DFT results

Q: What does r2SCAN meta-GGA give for B2O3 (space group I4/mcm)?
A: The net moment is 0.00 μB/atom.

Q: What does r2SCAN meta-GGA give for RbCaVO$_4$ (space group P2$_1$/m, #11)?
A: The net moment is 0.00 μB/atom.

Q: What does r2SCAN+rVV10 give for Ga2Al2GeSb2Te (space group P21212)?
A: The net moment is 0.00 μB/atom.

Q: What does r2SCAN meta-GGA give for MnPt$_4$ (space group C2/m, #12)?
A: The net moment is 0.49 μB/atom.

Q: What does r2SCAN meta-GGA give for W2Re5Fe6 (space group R-3m)?
A: The net moment is 0.00 μB/atom.

Task: estimate the optB86b-vdW result for Na2MgSbBr (space group P4/nmm).
Answer: net moment 0.00 μB/atom

Q: What does r2SCAN meta-GGA give for CsLuW$_2$O$_8$ (space group P$\bar{3}$m1, #164)?
A: The net moment is 0.00 μB/atom.

Q: What does r2SCAN meta-GGA give for Zn$_2$Al (space group P4/mmm, #123)?
A: The net moment is 0.00 μB/atom.

Task: estimate the r2SCAN meta-GGA result for La$_2$O$_3$ (lanthanum oxide) (space group P6$_3$mc, #186).
Answer: net moment 0.00 μB/atom

Task: estimate the r2SCAN meta-GGA result for FeB$_2$ (iron diboride) (space group Pmmn, #59).
Answer: net moment 0.00 μB/atom

Q: What does r2SCAN+rVV10 give for Zn$_3$As$_2$Se$_6$ (space group I$\bar{4}$3m, #217)?
A: The net moment is 0.00 μB/atom.

Task: estimate the r2SCAN meta-GGA result for Al$_3$C$_4$ (space group P6$_3$/mmc, #194).
Answer: net moment 0.00 μB/atom

Task: estimate the r2SCAN meta-GGA result for HfTaAl2 (space group I4/mmm).
Answer: net moment 0.00 μB/atom

Q: What does HSE06 hybrid DFT give for La$_{24}$V$_7$O$_{45}$(BO$_3$) (space group Pm, #6) (remark: the magnetic order is undecided)?
A: The net moment is 0.17 μB/atom.

Q: What does r2SCAN meta-GGA give for Li$_6$CdGe$_3$Te$_2$S$_8$ (space group C2, #5)?
A: The net moment is 0.00 μB/atom.

Task: estimate the r2SCAN meta-GGA result for La$_2$Lu$_3$YMoSb$_2$ (space group P$\bar{6}$m2, #187).
Answer: net moment 0.02 μB/atom

Q: What does r2SCAN+rVV10 give for BaAc$_2$GeSe$_2$ (space group Pmma, #51)?
A: The net moment is 0.00 μB/atom.

Task: estimate the r2SCAN meta-GGA result for La$_2$PtO$_4$ (space group I4/mmm, #139).
Answer: net moment 0.00 μB/atom

Q: What does DFT (PBEsol) give for Ba$_2$Sc$_4$Os$_2$SnGe (space group P4/nmm, #129)?
A: The net moment is 0.00 μB/atom.

Q: What does r2SCAN meta-GGA give for Ti2Ta2Re2AgIn (space group Pmma)?
A: The net moment is 0.00 μB/atom.

Q: What does r2SCAN+rVV10 give for NiPdSb$_2$ (space group P$\bar{3}$m1, #164)?
A: The net moment is 0.00 μB/atom.

Q: What does r2SCAN+rVV10 give for BaHg3ZnTe5 (space group P213)?
A: The net moment is 0.00 μB/atom.

Q: What does r2SCAN meta-GGA give for Co$_3$Rh$_2$Pd$_4$ (space group I4/mmm, #139)?
A: The net moment is 1.06 μB/atom.

Task: estimate the r2SCAN+rVV10 result for RbCdCl$_3$ (rubidium cadmium chloride) (space group Pnma, #62).
Answer: net moment 0.00 μB/atom